Computed values

Calculations on the Ta5SeS(001) surface (P4/nmm) with r2SCAN+D4 yield a work function of 3.80 eV.
With r2SCAN+rVV10, we obtain for the NbTeSe(0001) surface (P-3m1) a work function of 5.11 eV.
With r²SCAN, we obtain for the AcRh2Si2(001) surface (P21/c) a work function of 2.70 eV.
With r²SCAN, we obtain for the Na6Zr14N21(0001) surface (P-3) a work function of 1.88 eV.
Calculations on the LuSc2WRu4(221) surface (P4/mmm) with r²SCAN yield a work function of 3.58 eV.
With r²SCAN, we obtain for the CaCuAl(101) surface (Imma) a work function of 2.44 eV.
With r²SCAN, we obtain for the (015) surface of Ta3W (Immm) a work function of 4.07 eV.
With r²SCAN, we obtain for the RbMo2O6(010) surface (Cmmm) a work function of 1.46 eV.